Ca6FeN5 (No. 193) / r²SCAN / density of states within about 0.4 eV of the Fermi energy 0.197 states/eV per atom / spin polarization ratio near the Fermi energy 99.75 % / maximum site-projected spin moment 2.293 μ_B
Rb2PbTe2 (No. 72), neutral vacant rubidium site (Va_Rb), 30-atom simulation cell / GGA-PBEsol (remark: doubtful) / net spin magnetization integrated over the cell 0.450 μ_B / maximum site-projected spin moment 0.050 μ_B
Sc2HfGe2 (No. 127), (100) slab, film 7.1 angstroms in thickness / r2SCAN+SOC / WF 3.63 eV
SiO2 (No. 72) / r²SCAN / median of the energy distribution of optical transitions 14.17 eV
Ta3MoSi2 (No. 42), neutral interstitial hydrogen (H_i), 36-atom simulation cell / GGA-PBEsol / density of states within about 0.4 eV of the Fermi energy 0.666 states/eV per atom
Ta3Mn (P4/mmm), V substituting for Ta (13-fold site), 1 in 24 / r²SCAN / unit-cell parameter a 3.117 Å / cell length c 6.598 Å / doped-site bond distance d_avg, averaged over the 13 nearest neighbours 2.858 Å / change in average atomic volume -0.843 %
ordered ScAs0.5Sb0.5 (No. 123) / r²SCAN / unit-cell parameter a 4.025 Å / cell length c 5.696 Å
Sr3HfV2O9 (No. 164), neutral interstitial hydrogen (H_i), pure-element reservoirs, 30-atom supercell / r2SCAN+rVV10 (remark: doubtful: it includes the strain energy of another functional's geometry) / formation energy 3.12 eV
BaSrIrBiO6 (No. 1) / r²SCAN / magnetic moment 0.20 μ_B/atom
NiO2, sheet / optB88-vdW / electron affinity (EA) 7.32 eV
LaCoPdP2 (No. 129), (110) slab, film 8.2 angstroms in thickness / r2SCAN+rVV10 / density of states within about 0.2 eV of the Fermi energy 0.593 states/eV per atom
Na2CaMgBr6 (R3) / HSE06 / mass per unit volume 3.326 g cm⁻³ / average nearest-neighbor distance 2.764 Å / unit-cell parameter a 7.258 Å / cell length c 19.36 Å / average bond length from Na to its 6 closest atoms 2.993 Å